Computed values

Crystal & Symmetry & Case & Method & Remark & Result \\
\hline
WSe₂ & - & knocked-on tungsten atom, 2H stacking, CN = 6 (Se), N = 150 atoms, T = 0 K, lattice from r2SCAN+rVV10, recoil tilted ~3° from [0001], 48° from the vector to a bonded atom, impact parameter b = 0.2 Å for the Se 4.9 Å downrange, E_PKA = 17.2 eV, single run & DFT (r2SCAN) & not checked against measurements & highest potential energy of any trajectory frame, referenced to the ideal crystal 14.12 eV \\
wurtzite ZnO & P6₃mc, no. 186 & silver-vacancy pair (Ag(Zn)–V(O)), total magnetic moment 1 μB for q = +2 and 0 μB for q = +1 & DD-r2SCAN + one-dimensional multiphonon theory with HSE06 coupling & the carrier changes its orbital on the way; from an extrapolated curve; such values missed their lab check badly, and real capture can be far faster & hole capture cross section by direct multiphonon emission at 300 K for the defect in charge state +1 5.7e-18 cm² \\
diamond (C) & - & germanium-oxygen pair (Ge(C)–O(C)), charge 0, Cs symmetry, atom: the defect's O, with 2 C and 1 Ge as neighbours & DFT (r2SCAN) & - & largest principal self-force constant with all other atoms frozen 47.7 eV/Å²; self-force constant along the middle principal axis with the rest of the lattice frozen 44.1 eV/Å²; on-site IFC (softest axis, other atoms fixed) 14.5 eV/Å² \\
Zn solute at the bcc Mo Σ7 (321)[1̄11] STGB & - & on Mo sites, solute coverage 2.69 atoms/nm² & r2SCAN + Landauer transport & this method missed its lab check on pure metals' clean boundaries; may not be converged & RA_doped − RA_clean 0.266 fΩ m²; AR 1.03 fΩ m²; mean electron reflection probability 55.1 %; specific Landauer conductance (per unit area) 0.5339 ×10¹⁵ S/m² \\